DFT results

formula & space group & case & method & remark & result \\
\hline
tetragonal strontium titanate & I4/mcm & Ag incorporated on the Ti sublattice (Ag_Ti), charge 0, spin 1/2, about C1 symmetry, nucleus: O with 1 Ag at 1.97 Å, 1 Ti at 2.03 Å and 3 Sr at 2.60 to 2.77 Å, 1.97 Å from the atom with the most spin & PBEsol on HSE06 geometries & this charge is never the stable one; some of the distortion may be the host's own & isotropic part of the ¹⁷O hyperfine tensor -13.5 MHz; anisotropic ¹⁷O hyperfine coupling constant b (A∥ = a + 2b) -6.65 MHz; e²qQ/h for ¹⁷O -8.55 MHz; Voronoi atomic spin population ρ 0.039 electrons \\
zirconium disilicide & Cmcm & Ti diffusing by the vacancy mechanism, substitutional on the Zr site, bound to V_Zr, lattice parameters c < a < b & r2SCAN & - & titanium Bader net charge in the minimum-energy state 1.30 e; Ti magnetic moment in the lowest-energy configuration 0 Bohr magnetons; defect relaxation volume in the ground state -15.7 Å³; nearest titanium-silicon separation in the lowest-energy state 2.59 angstrom \\
α-cristobalite SiO2(101) with 4.9 single silanols per nm² & - & etch step (*O)3Si(CF3) + HCl(g) → (*O)3SiCl + CHF3(g) (HCl replacing CF3), 1.63 nm² cell & rev-vdW-DF2//r2SCAN+rVV10 & not checked against measurements & energy of adsorption before reaction (negative = favourable) -0.37 eV \\
BPSG with an atomic ratio B:P:Si = 3:2:14 (modeled as Si28B6P4O75) & - & reaction Si-O + CH3OH → Si-OCH3 + H-O of one molecule with one Si-O bond, attack at Si 4-fold coordinated by O, leaving O linked to 1 P and 1 Si with a 137° bond angle, one 1.64 Å bond chosen for low product energy & PBE0-D3(BJ) on r2SCAN+rVV10 geometries & not checked against measurements; the glass is a bond-switching model & energy of the molecular precursor state relative to the gas-phase molecule plus the empty glass -0.54 eV \\
Al1 Ga3 P4 & P-43m & Cu incorporated on the Ga sublattice (Cu_Ga), atomically ordered alloy & HSE06 & this method missed its lab check on levels & emission linewidth at 300 K for electron capture by the -1 charge state 0.23 eV \\
a single Co adatom on Mo(110) under 3% of biaxial compression & - & - & r2SCAN+rVV10 & this method missed its lab check on metal adatoms; functionals disagree on its spin & adsorption energy referenced to the isolated gas-phase atom (negative if bound) -4.200 eV \\
clean Ge(100)-p(2×2) buckled-dimer surface after addition of 1.6 O atoms per nm² & - & recoil ejection of Ge from the surface, Ge launched straight out along the surface normal, 3×Ge-Ge + 2×Ge-O bonds, 0.82 Å under the highest atom, A = 1.28 nm², T = 0 K & HSE06 on r2SCAN geometries & the same calculation in r2SCAN missed its lab check on differences between elements' cohesive energies & vertical dissociation energy for removing a neutral germanium atom at fixed geometry 7.98 eV \\
baddeleyite-type hafnium oxide & - & complex formed by Al incorporated on the Hf sublattice and W incorporated on the Hf sublattice (Al_Hf–W_Hf), charge -1, spin 1, about C1 symmetry, nucleus: Al with 6 O at 1.85 to 2.12 Å, part of the defect, 3.35 Å from the atom with the most spin & HSE06 & the sign means little, as η is near 1 & quadrupole coupling constant CQ(²⁷Al) 2.52 MHz; ηQ 0.95 \\
layer of H adatoms on Si-terminated Mo3Si(110) & - & 10.3 H/nm² & RPBE on rescaled rev-vdW-DF2 geometries & the same calculation in rev-vdW-DF2 missed its lab check on pure metals & mean adsorption energy per H atom relative to gaseous ½ H2, negative if exothermic -0.02 eV \\
short-circuited Rh(111)/Hf0.5Zr0.5O2(111)/Rh(111) capacitor with the film in the ferroelectric Pca2_1 phase & - & 6 cation planes thick, ordered alloy, fcc Rh strained to fit the film, abrupt single-domain model, polarization counted from cubic fluorite, with 1/2 H added for each outermost cation at its top interface, polarized toward the top interface & HSE06 band edges on the r2SCAN+rVV10 line-up & this method missed its lab check & electron barrier Φe at the interface with negative bound polarization charge 2.49 eV; Schottky barrier for electrons ΦBn (P toward the contact) 2.59 eV; p-type Schottky barrier with polarisation pointing away from the interface 3.26 eV; depth of the valence-band maximum below the electrode Fermi level (P toward the interface) 3.16 eV \\
amorphous GaZnO_x (Ga/Zn = 2/1) & - & O atom (neighbours Ga at 1.83 Å (which has 4 O), Ga at 1.84 Å (5 O), Zn at 2.02 Å (4 O)), defect-free quenched configuration #4, spectral broadening 1 eV, measured ZnO peak used as the energy calibration standard & LAK with a full core hole on r2SCAN geometries & such values missed their lab check; a learned potential made the glass & photon energy at which the O K-edge absorption cross section first reaches 0.25 Mb 532.78 eV; O K-edge XAS centroid (528–548 eV) 538.48 eV; O K-edge XAS peak position (only peak) 535.0 eV \\
added Ir atom in a-WO3 & - & ground-state site in each structural model, averaged over models & DD-PBE0 on r2SCAN geometries & not checked against measurements; a learned potential made the glass; charge or spin leaves the guest in some cells & ε(2+/3+) − Ev 3.36 eV \\
wurtzite gallium nitride & - & complex formed by P incorporated on the N sublattice and the N vacancy (P_N–V_N), charge 0, Cs symmetry, local vibrational mode: the 3rd highest of 3, in a phonon gap & r2SCAN & its lab check passed, but had no case like this & harmonic vibrational frequency 449 cm⁻¹ \\
gaseous WH2(PH2)Cp & - & - & ωB97X-D3(BJ) & - & μ_tot 2.43 D \\
layered hexagonal (held flat) ZnO with Se on 2.08% of the anion sites & - & stress-free, Zn48O47Se cell & r2SCAN+rVV10 & not checked against measurements & a 3.425 angstrom; c-axis length 4.494 angstrom \\
amorphous oxide with a metal composition of In:Ga:Zn = 2:3:1 & - & In atom (neighbours O at 2.10, 2.11, 2.14, 2.16, 2.31 and 2.37 Å; nearest metal In at 2.99 Å; 4.02 Å from the defect) at an O vacancy with one H 3.3 Å away (charge 0; as H on metal; the missing O was bonded to 2 In, 1 Ga and 1 Zn; the metals nearest to the vacant site are In at 1.9 Å, In at 2.0 Å, In at 2.6 Å, In at 2.8 Å and Ga at 3.4 Å) & LAK on r2SCAN geometries & not checked against measurements; a learned potential made the glass; the isotropic part lacks core polarization; this form is never the stable one in HSE06 & a_iso(¹¹⁵In) 56.7 MHz; ¹¹⁵In HFCC (smallest-magnitude principal component) 55.8 MHz; principal ¹¹⁵In hyperfine coupling constant of intermediate magnitude 56.5 MHz; ¹¹⁵In hyperfine coupling tensor principal component (largest in magnitude) 57.7 MHz \\
Ru & P63/mmc & in biaxial tension in (11-20), equal strains in the plane, free along its normal & r2SCAN & past the first instability in r2SCAN & minimum phonon frequency over q-points commensurate with a small supercell at a biaxial strain of 8% (excluding acoustic modes at Γ, imaginary given as negative) -2.29 THz; minimum phonon frequency over q-points commensurate with a small supercell at a biaxial strain of 12% (excluding acoustic modes at Γ, imaginary given as negative) -4.06 THz \\
vacuum-separated Hf0.5Zr0.5O2 (100) slab containing 6 cation planes and constructed from the non-centrosymmetric orthorhombic structure (space group Pca2_1) & - & polar axis c, Hf and Zr in alternate planes, 1×2 cell, bare, doped with 1 La for Hf and 1 F for O per 51 Å² cell, dopants in the outermost cation layer at the face with the lower vacuum level before doping & LDA on r2SCAN+rVV10 geometries & not checked against measurements; the doped film is only metastable & La solution energy with hexagonal La2O3 and HF as sources and monoclinic HfO2 and H2O as sinks -2.599 eV per La; change with doping in E_vac(high) − E_vac(low), with high and low denoting the faces as ranked before doping 0.85 eV \\
homogeneous gas reaction in which IrCl(CO)3 oxidatively adds CH3OH to afford IrH(CH3O)Cl(CO)3 & - & - & PW6B95-D3(BJ)//ωB97X-D3(BJ) & the same calculation in ωB97M-V missed its lab check on transition metals' reaction enthalpies & enthalpy change from reactants to products at 298 K 64.1 kJ mol⁻¹ \\
interstitial O atom in the vicinity of the a-HfO2/a-Al2O3 interface & - & host a-Al2O3, depth from interface 1: 1.5 Å, bonded neighbors: 2 O at q = +2, 2 Al and 1 Hf at q = -2 & HSE06 & one site in one model; a metastable level; the glass itself may hold the carrier; this method missed its lab check & (+1/0) charge transition level above the VBM of amorphous Al2O3 0.16 eV; trap level (+1/0) below EC of a-Al2O3 5.28 eV \\
amorphous oxide with a metal composition of In:Ga:Zn = 2:1:1 & - & Ga atom (bonded to 5 O; 2.72 Å from the defect) at an O vacancy with one H 2.1 Å away (charge -1; as H on metal; the missing O was bonded to 2 Ga and 1 Zn; the metals nearest to the vacant site are Ga at 1.6 Å, Zn at 1.9 Å, Ga at 1.9 Å, Ga at 2.7 Å and Zn at 3.4 Å) & LAK on r2SCAN geometries & such values missed their lab check; a learned potential made the glass; it may ionize in a larger cell; metals trap two of the electrons, and in HSE06 such forms are almost never as stable as charge +1 & ⁷¹Ga quadrupolar coupling constant C_Q 9.2 MHz \\
reaction SiH3N(CH3)2* → N(CH3)2* + SiH3* on Ni/Si-terminated NiSi(111) precovered with 1.7 CH2CHCH2 per nm² & - & in-plane cell area 1.16 nm² & harmonic transition-state theory on rev-vdW-DF2 & this method missed its lab check on clean surfaces' barriers; may be too fast, as any rise to the separated fragments isn't counted & log10 of the unblocked reaction probability per gas-surface encounter at 300 °C (no blocking by the layer) -0.2 \\
one Cs atom on free-standing monolayer 1H-WSe2 with two neighbouring Se vacancies in the upper face & - & where it lands from above & r2SCAN+rVV10 & this method missed its lab check & height relative to the layer mid-plane (negative below) 3.83 angstrom \\
4H-SiC & P63mc & B on C's site next to Cl on C's site, 4H polytype, charge +1, spin 1/2, on the hexagonal site of C and the quasi-cubic site of C, about Cs symmetry, nucleus: Si with 3 C at 1.83 to 1.84 Å, 1 Cl at 2.49 Å and 3 Si at 2.61 to 2.62 Å, with the most spin & DD-PBE0 on HSE06 geometries & the isotropic part lacks core polarization & ²⁹Si isotropic hyperfine coupling constant -156 MHz; b(²⁹Si) (A∥ = a + 2b) -46.5 MHz \\